Within r2SCAN+rVV10, InWO3F3 in R3 is found to have a density of 6.13 g/cm³, an energy above competing phases of 24 meV/atom and a cohesive energy of 5.34 eV/atom.